Computed values

The recoil ejection of Cl from the surface of 2×1 reconstructed Si0.5Ge0.5(100) surface, each dimer atom bearing one H, with Cl substituted for H at a density of 4.9 per square nanometre (Cl recoil perpendicular to and away from the surface, outermost site, 1 Cl–Ge surface bond, cell area 1.22 nm², 0 K) was studied in r2SCAN (remark: Bader's method divides the host's own bonds unreliably), where its mean Bader charge of the Ge bonded to it (before the kick) equals 0.39 e.